Calculations on K<sub>2</sub>NpI<sub>6</sub> (R-3, No. 148) with r²SCAN+rVV10 yield an electron effective mass of 9.80 m_0.

Calculations on VRh<sub>4</sub>Ga<sub>3</sub> (P4/mmm, No. 123) with r2SCAN meta-GGA yield a V<sub>zz</sub>(Rh) of 1.57 ×10²¹ V/m² and an electric field gradient asymmetry η at the rhodium nucleus of 0.67.

Calculations on LaPdGa6 (P4/mmm) with r2SCAN meta-GGA yield an atomic volume of 19 Å3/atom.

Calculations on Ba<sub>2</sub>Zn<sub>3</sub>Ga (Fmmm, No. 69) with r2SCAN meta-GGA yield a wavelength of the reflectance dip of 460 nm and a minimum reflectance of the dip of 32 %.

With r²SCAN+U+rVV10 shifted to the HSE06 gap, we obtain for dichromium pentoxide (Pmmn, No. 59) a n<sub>a</sub>(589 nm) of 2.36, a n<sub>b</sub>(589 nm) of 2.45 and a refractive index at 589 nm for light polarized along c of 2.39.

Calculations on RbNa<sub>2</sub>AgBr<sub>4</sub> (Cmcm, No. 63) with r²SCAN+rVV10 yield an electron effective mass of 0.38 m_0.

Calculations on Co5Ni6Rh (Cmmm) with r2SCAN meta-GGA yield a Co 3d orbital occupancy per atom of 7.7, an occupied Co 3d band centre relative to E<sub>F</sub> of -3.01 eV, a Ni 3d orbital occupancy per atom of 8.8, an occupied Ni 3d band centre relative to E<sub>F</sub> of -2.39 eV, a Rh 4d orbital occupancy per atom of 8.4 and an occupied Rh 4d band centre relative to E<sub>F</sub> of -3.32 eV.

Calculations on BaPb(CO<sub>3</sub>)<sub>2</sub> (C2/c, No. 15) with HSE06 hybrid DFT yield a theoretical E<sub>g</sub>^dir of 6.00 eV, a theoretical energy gap including spin-orbit interaction of 5.34 eV and a theoretical smallest direct gap including spin–orbit coupling (SOC) of 5.42 eV.

With r2SCAN meta-GGA, we obtain for Ti<sub>3</sub>Ir<sub>4</sub>In (P4/mmm, No. 123) a nearest-neighbour Ti–Ir distance of 2.69 Å and a nearest-neighbour Ir–In distance of 2.78 Å.

Calculations on AgInSn (Cm, No. 8) with r2SCAN meta-GGA yield a Sn 5s orbital occupancy per atom of 1.6, an occupied Sn 5s band centre relative to E<sub>F</sub> of -6.91 eV, a Sn 5p orbital occupancy per atom of 2.6 and an occupied Sn 5p band centre relative to E<sub>F</sub> of -3.04 eV.

Calculations on C<sub>6</sub>H<sub>4</sub>ClIO<sub>2</sub>S (P2<sub>1</sub>/c, No. 14) with r²SCAN+rVV10 yield a S 3p orbital occupancy per atom of 1.6, a VBM-referenced center of mass of the occupied S 3p partial DOS of -7.21 eV, an I 5p orbital occupancy per atom of 4.9, a VBM-referenced center of mass of the occupied I 5p partial DOS of -1.16 eV, a Cl 3p orbital occupancy per atom of 5.2 and a VBM-referenced center of mass of the occupied Cl 3p partial DOS of -2.86 eV.

Calculations on Cu3ZrSe4 (Amm2) with r2SCAN meta-GGA yield a ρλ along the worst axis of 27.6 ×10⁻¹⁶ Ω m².